Calculated properties

We ran r2SCAN+rVV10//rev-vdW-DF2 on AlH2(hfac) adsorbed on Al/Cu-terminated η2-CuAl(001) (axes b < c < a) (hfac: hexafluoroacetylacetonate) (remark: the same calculation in rev-vdW-DF2 missed its lab check) and found that its E_ad (negative = bound) is -3.68 eV and its ΔE_f (vs. Al(s), H2O(g), CH4(g), HF(g), H2(g)) is 5.90 eV.

When a vacancy on the Ga site near the interface of HfO2 and GaAs (110) (d = 5.0 Å from interface 2 into GaAs, bottom (110) face of GaAs facing HfO2, 4-fold As coordination) is calculated with r2SCAN meta-GGA (remark: one site in one model; the defect moves or rebonds away from this site; a broken-symmetry spin state; the same calculation in HSE06 missed its lab check), the Hubbard U of the defect level, U_eff, with q = 0 as the middle charge state is -0.61 eV and the Hubbard U of the defect level, U_eff, with q = -1 as the middle charge state is 0.28 eV.

When an O atom (bonded to 1 Ga and 3 Zn; 3.42 Å from the defect) at an O vacancy (charge +2; the missing O was bonded to 4 Zn; nearest metals Zn at 2.4 Å, Zn at 2.5 Å, Zn at 2.7 Å, Zn at 2.8 Å and Zn at 3.2 Å) in amorphous gallium-zinc oxide (1:2 Ga:Zn) is calculated with HSE06 on r2SCAN geometries (remark: such values missed their lab check; a learned potential made the glass), the ¹⁷O NMR quadrupolar coupling parameter C_Q is 3.27 MHz.

We ran r2SCAN meta-GGA on a Ga atom (bonded to 4 O; 2.59 Å from the defect) at an O vacancy (charge 0; the missing O was bonded to 3 Ga; nearest metals Ga at 1.4 Å, Ga at 1.6 Å, Ga at 2.6 Å, Ga at 3.3 Å and Ga at 3.3 Å) in amorphous gallium-zinc oxide (5:1 Ga:Zn) (remark: such values missed their lab check; a learned potential made the glass; includes a lasting rearrangement of the glass) and found that its ⁷¹Ga C_Q is 19.9 MHz and its EFG tensor asymmetry is 0.49.

When O on N's site next to Sc on Al's site in wurtzite AlN in P63mc (charge 0, spin 1/2, about C1 symmetry, nucleus: N with 4 Al at 1.87 to 1.90 Å, 3.57 Å from the atom with the most spin) is calculated with DD-PBE0 on HSE06 geometries (remark: the sign means little, as η is near 1), the ¹⁴N quadrupole coupling constant e²qQ/h is -0.18 MHz.

When the Ti-Ba pair (Ti_Hf–Ba_Hf) in monoclinic hafnia (charge -3, spin 1/2, about C1 symmetry, nucleus: Hf with 7 O at 2.01 to 2.26 Å, 3.84 Å from the atom with the most spin) is calculated with PBEsol on HSE06 geometries (remark: hardly checked against measurements for such a metal; the isotropic part lacks core polarization), the isotropic hyperfine coupling constant of ¹⁷⁷Hf is 10.8 MHz and the ¹⁷⁷Hf anisotropic hyperfine parameter b (A∥ = a + 2b) is 0.51 MHz.

When an O vacancy with added H near the interface of amorphous SiO2 on amorphous InGaZnO4 (model 2) (0.5 Å into the amorphous InGaZnO4 from interface 2) is calculated with HSE06 hybrid DFT (remark: one site in one model; the defect moves or rebonds away from this site; a lower structure may be missing; not checked against measurements), the E_B, positive when bound, relative to interstitial H 5.0 Å deep in amorphous SiO2, E_F = E_CBM of amorphous InGaZnO4 is 0.27 eV.

When a Ga atom (bonded to 4 O; 3.89 Å from the defect) at an O vacancy (charge 0; the missing O was bonded to 1 In and 2 Ga; nearest metals Ga at 1.5 Å, In at 1.5 Å, Ga at 2.5 Å, Ga at 3.3 Å and In at 3.4 Å) in amorphous indium-gallium oxide (1:2 In:Ga) is calculated with HSE06 on r2SCAN geometries (remark: such values missed their lab check; a learned potential made the glass), the ⁷¹Ga C_Q is -14.3 MHz.

We ran HSE06 hybrid DFT on Hf on Ga's site in Ga3AlP4 in P-43m (an ordered alloy) (remark: spin-orbit coupling matters here, and is left out; less sure for a partly filled d or f shell; this method missed its lab check) and found that its (1+/0) defect level above the top of the valence band is 1.61 eV and its (1+/0) defect level below the bottom of the conduction band is 0.68 eV.

When solute Rh atoms in PtAl2 (platinum dialuminide) in Fm-3m, #225 (chemical-potential range limited by precipitation of the pure elements or by vacancies forming spontaneously, without other compounds as competing phases) is calculated with RPBE on r2SCAN geometries (remark: the same calculation in r2SCAN missed its lab check), the equilibrium activation energy for diffusion by the Al vacancy mechanism, relative to its most stable site (Pt-rich limit) is 1.83 eV and the Al-rich equilibrium activation enthalpy of diffusion via V_Al, with its most stable site as the zero of energy is 6.28 eV.

When the gas-phase reaction La(Me-amd)3 → La(Me-amd)2 + Me-amd (Me-amd: N,N'-dimethylacetamidinato) is calculated with a collision-limit estimate on ωB97M-V//PBE0-D3(BJ) (remark: not checked against measurements), the common logarithm of an upper bound on the high-pressure-limit rate constant in s⁻¹ at 200 °C is -30.8, the common logarithm of an upper bound on the high-pressure-limit rate constant in s⁻¹ at 300 °C is -21.9 and the common logarithm of an upper bound on the high-pressure-limit rate constant in s⁻¹ at 400 °C is -15.7.

We ran HSE06 hybrid DFT on the Ge-B pair (Ge_Si–B_C) in 4H-silicon carbide (lowest-energy configuration for each charge state) (remark: the spin is unsure; not checked against measurements) and found that its ΔE^f (q = +1, E_F = E_v, hydrostatic, ΔV/V_0 = -1.5%) is 160 meV, its ΔE^f (q = +1, E_F = E_v, hydrostatic, ΔV/V_0 = +1.5%) is -158 meV, its change in defect formation energy at -2% biaxial strain in the (001) plane for charge state +1, with the Fermi level at the VBM is 278 meV, its change in defect formation energy at -1% strain under uniaxial stress along [100] for charge state +1, most favorable orientation, Fermi level at the VBM is 102 meV and its change in defect formation energy at +1% strain under uniaxial stress along [100] for charge state +1, most favorable orientation, Fermi level at the VBM is -20 meV.

When a Sn atom occupying a Cd lattice site in ordered Mg0.75Cd0.25Te in P-43m, #215 (ordered alloy, chemical potentials referenced to the elemental phases) is calculated with HSE06 hybrid DFT (remark: not checked against measurements), the midgap formation energy is 1.61 eV, the lowest-formation-energy charge state at midgap is 0.00 e, the formation energy at the VBM for charge state +2 is -0.46 eV, the formation energy at the VBM for charge state +1 is 0.36 eV and the formation energy at the VBM for charge state 0 is 1.61 eV.

When an O atom (of a hydroxyl; neighbours Zn at 1.89 Å (which has 4 O), Zn at 1.89 Å (4 O); H at 0.992 Å; 0.99 Å from the defect) at interstitial H (charge +1; as a hydroxyl; nearest metals Zn at 2.3 Å, Ga at 2.4 Å, Zn at 2.5 Å, Ga at 2.7 Å and Ga at 3.2 Å) in amorphous gallium-zinc oxide (2:1 Ga:Zn) is calculated with HSE06 ΔSCF on r2SCAN geometries (remark: a learned potential made the glass; includes a lasting rearrangement of the glass; without the cell's charged background, about 0.2 eV higher per unit of positive charge), the O 1s core-level binding energy shift relative to the O average in the defect-free film is 0.69 eV.

We ran HSE06 hybrid DFT on the F-decorated V_N near the interface between Al2O3 and GaN(0001) (distance from interface 1 4.1 Å, within GaN, (0001) Ga-face in contact with Al2O3) (remark: one site in one model; this method missed its lab check) and found that its a_iso (69Ga, atom with the most spin, q = +1) is 1586.2 MHz.

We ran HSE06 hybrid DFT on Ag on Si's site in zinc-blende SiGe in F-43m (an ordered alloy, charge 0, spin 1/2, about Cs symmetry, nucleus: Si with 4 Ge at 2.37 to 2.41 Å, 2.37 Å from the atom with the most spin, mean of 2 alike) (remark: not the lowest state that a search found; not HSE06's ground state; may be spin-contaminated; sensitive to the k-mesh; rough, as it's sensitive to the k-mesh; the isotropic part lacks core polarization) and found that its ²⁹Si principal hyperfine coupling constant (smallest in magnitude) is -1.52 MHz, its ²⁹Si hyperfine parameter A_2 (principal values ordered by magnitude) is -2.73 MHz and its ²⁹Si principal hyperfine coupling constant of largest magnitude is -14.6 MHz.

We ran HSE06 hybrid DFT on Hf on Si's site near the interface of SiO2 on Si0.75Ge0.25(001) strained to Si (1.4 Å into the amorphous SiO2 from interface 1, at a site bonded to 4 O, Fermi level at the VBM of Si0.75Ge0.25, against hcp Hf and Si) (remark: one site in one model; a hybrid's energy for a metal is a doubtful reference; not checked against measurements) and found that its E^f (q = 0) is -1.18 eV.

When a single Hf adatom at an A step (with a square microfacet) of Co(0001) is calculated with RPBE, the d_NN(Co) at the step foot is 2.47 Å, the Bader net atomic charge at the bottom of the step is 1.11 e and the magnitude of the Hirshfeld-partitioned spin moment at the step foot is 0.62 Bohr magnetons.

When NH3-assisted water attack on Si(OH)3–OB(OH)2 with Si–O bond rupture in the aqueous phase (molecular model of borosilicate glass) (microsolvated by 3 extra waters, 1 mol/L etchant, associative route) is calculated with r2SCAN-D4/SMD//B3LYP-D4 (remark: this method missed its lab check), the Gibbs energy of activation at 25 °C taken as the largest increase from the reactants or any preceding minimum is 47.6 kJ mol⁻¹ and the log₁₀(k_TST/s⁻¹) per bond (25 °C, [etchant] = 1 M) is 4.4.

We ran GGA-PBEsol on a single W atom adsorbed at an A-type, square-microfaceted step of Ir(111) and found that its adsorption energy difference between the foot of the step and the terrace (step minus terrace, negative if the step is favored) is -1.692 eV.

When a Zn atom (neighbours O at 1.96, 1.97 and 2.04 Å; H at 1.59 Å; nearest metal Zn at 3.02 Å; 1.59 Å from the defect) at interstitial H (charge -1; as H on metal; nearest metals Zn at 1.6 Å, Ga at 2.2 Å, Ga at 2.6 Å, Ga at 3.0 Å and Zn at 3.1 Å) in amorphous InGaZnO_x (In/Ga/Zn molar ratio 1/1/4) is calculated with r2SCAN ΔSCF (remark: not checked against measurements; a learned potential made the glass; usually not the lowest form at this charge; includes a lasting rearrangement of the glass; without the cell's charged background, about 0.2 eV higher per unit of positive charge), the Zn 2p core-level binding energy shift relative to the Zn average in the defect-free film is -0.17 eV.

We ran HSE06 on r2SCAN geometries on a Zn atom (neighbours O at 1.94, 1.94, 1.94 and 2.11 Å; nearest metal Zn at 2.86 Å; 7.27 Å from the defect) at an O vacancy holding one H (charge 0; as H on metal; the missing O was bonded to 1 Ga and 2 Zn; nearest metals Zn at 1.8 Å, Zn at 2.1 Å, Zn at 2.7 Å, Ga at 2.7 Å and Zn at 2.8 Å) in amorphous Ga-Zn oxide (Ga:Zn = 1:5) (remark: not checked against measurements; a learned potential made the glass; the isotropic part lacks core polarization; this form is never the stable one in HSE06) and found that its isotropic value of the ⁶⁷Zn hyperfine A tensor is 8.2 MHz, its smallest-magnitude ⁶⁷Zn A-tensor principal component is 7.4 MHz, its principal ⁶⁷Zn HFCC (middle in magnitude) is 7.6 MHz and its principal value of A(⁶⁷Zn) with the largest magnitude is 9.7 MHz.

We ran r2SCAN+rVV10//rev-vdW-DF2 on solid Cr(C7H5N)2 (C7H5N has SMILES N#Cc1ccccc1) (P21/c phase, molecular solid, 4 formula units in each primitive cell) (remark: the same calculation in rev-vdW-DF2 missed its lab check on differences between like compounds; melting and decomposition are ignored) and found that its log10(p_vap/Pa) at 25 °C is -6.8, its log10(p_vap/Pa) at 125 °C is -1.0, its log10(p_vap/Pa) at 175 °C is 0.9, its log10(p_vap/Pa) at 225 °C is 2.4 and its temperature for a sublimation pressure of 1 Torr is 488 K.

We ran HSE06 hybrid DFT on a regular Si atom (as a self-trapping site) near the interface of HfO2/SiO2 on Si(001) (model 2) (d = 1.6 Å into a-SiO2 from the second SiO2–HfO2 interface (#3), 4 O nearest neighbours) (remark: one site in one model) and found that its net spin magnetic moment in charge state 0 is 0.00 Bohr magnetons.

When one impact of a neutral 15 eV Ar atom on GaN(0001) surface with Cl at three-quarter coverage with respect to the top Ga layer (along the surface normal, aimed 0.1 Å off the outermost atom (Cl), line of flight 0.13 Å from Cl located 2.1 Å above the top and 0.40 Å from Ga at the top, substrate at 0 K, at maximum projectile force) is calculated with r2SCAN meta-GGA (remark: not checked against measurements; one trajectory, not a mean), the potential energy change ΔE_pot from the resting slab and far-off projectile is 8.45 eV.

When a single Cl atom inserted into amorphous W64B20N16 (average over simulation cells) is calculated with r2SCAN meta-GGA (remark: not checked against measurements; an unconverged hop may be higher; leaves out a cell with no converged saddle; a learned potential made the glass), the ZPE correction to E_perm from Cl2 gas is 0.04 eV.

When the reaction O-GeCl3* + NH3 → O-GeCl2(NH2)* + HCl (co-reactant's ligand exchange; following O-H* + GeCl4 → O-GeCl3* + HCl; the grafted Ge is bonded to one O of the surface) on α-cristobalite SiO2(101) surface with 4.9 single silanol groups/nm² (computational cell spanning 1.63 nm^2) is calculated with transition-state theory on HSE06-D3(BJ)//r2SCAN+rVV10 (remark: r2SCAN+rVV10 missed its lab check on barriers; the products lie above the transition state), the log10 k for the surface reaction of the adsorbed reactant (k in s⁻¹, 300 °C) is 7.8 and the log10 k for the surface reaction of the adsorbed reactant (k in s⁻¹, 400 °C) is 8.5.

We ran PBEsol (partly with r2SCAN force constants) + T-matrix on a C atom occupying a P lattice site in InP (indium(III) phosphide) (q = -1) (remark: not checked against measurements; the defect's scattering is probably a little low; a charged defect's resonance can depend on the cell's size) and found that its lowest frequency of resonant phonon scattering, identified from phase shifts, sharp or broad is 2.8 THz.

We ran r2SCAN meta-GGA on Ge on Si's site next to a vacancy of N in beta-Si3N4 in P63/m (charge +3, on the N site with 3 Si at 1.73 Å) (remark: such values missed their lab check) and found that its initial-state N 1s core-level binding-energy shift relative to the perfect crystal, averaged over 2 atoms 3.8 Å from the defect center is 1.98 eV and its initial-state N 1s BE shift vs. pristine bulk (one atom, 4.0 Å from defect center) is 2.22 eV.

When near-surface diffusion of O away from the bulk in Co/Si-terminated CoSi2(110) (1.2 at./nm² of O, subsurface-to-surface migration between the most stable sites, starting depth up to 2.15 Å) is calculated with BEEF-vdW + harmonic transition-state theory on rescaled rev-vdW-DF2 geometries and vibrations (remark: not checked against measurements; a lower route may have been missed), the log₁₀ k (T = 200 °C, k in s⁻¹) is 5.5, the log₁₀ k (T = 300 °C, k in s⁻¹) is 6.8 and the log₁₀ k (T = 400 °C, k in s⁻¹) is 7.7.

We ran r2SCAN+rVV10 on a shorted capacitor of wurtzite Ga0.67Sc0.33N (0001) between Ir(111) electrodes (8 cation planes thick, ordered alloy with zigzag chains of the rarer cation, fcc Ir strained to fit the film, abrupt single-domain model, planes counted from the interface that the polarization points away from) (remark: not checked against measurements) and found that its out-of-plane polar cation–anion displacement in cation layer 7 is 0.59 Å and its out-of-plane polar cation–anion displacement in cation layer 8 is 0.65 Å.

We ran ωB97X-D3(BJ) on the gas-phase abstraction TS connecting the reactants ZrF4 + SiCl3 to the products ZrF3 + SiCl3F (doublet PES) and found that its imaginary-mode wavenumber (magnitude) is 112 cm^-1, its length of the shorter additional bond between the reactants (Zr-Cl) is 2.66 Å, its bond order (Mayer) of the shorter extra zirconium–chlorine bond joining the two reactants is 0.42, its zirconium–chlorine interatomic distance (longer additional reactant–reactant bond) is 2.71 Å, its Zr-Cl Mayer bond index for the longer of the additional bonds between the reactant fragments is 0.39 and its net charge of the first reactant fragment from Hirshfeld population analysis is -0.12 e.